{"compound": "the gas-phase dissociation Ni(EtCp)(OH)⁺ → Ni(EtCp) + OH⁺", "method": "ωB97M-V//ωB97X-D3(BJ)", "remark": "not checked against measurements; spin-contaminated", "D(0 K) [eV]": 9.21}
{"compound": "InGaZnO4 in the amorphous phase", "system": "O atom (neighbours Ga at 1.86 Å (which has 4 O), Ga at 1.88 Å (4 O), In at 2.20 Å (5 O); 2.41 Å from the defect) at an O vacancy (charge +2; the missing O was bonded to 2 Ga and 1 Zn; nearest metals Ga at 1.6 Å, Zn at 1.9 Å, Zn at 2.5 Å, Ga at 2.8 Å and Zn at 3.1 Å), 1 eV broadening applied, energy calibrant: measured ZnO peak", "method": "r²SCAN with half a core hole", "remark": "such values missed their lab check; a learned potential made the glass; includes a lasting rearrangement of the glass", "E_onset (O K-edge, σ = 0.25 Mb) [eV]": 532.07, "centroid energy of the O K-edge absorption spectrum between 528 and 548 eV [eV]": 538.85, "oxygen K-edge absorption peak energy (1st of 3 peaks) [eV]": 534.5, "O K-edge photoabsorption peak location (no. 2 of 3) [eV]": 536.6, "oxygen K-edge NEXAFS peak position (3rd peak out of 3) [eV]": 542.3}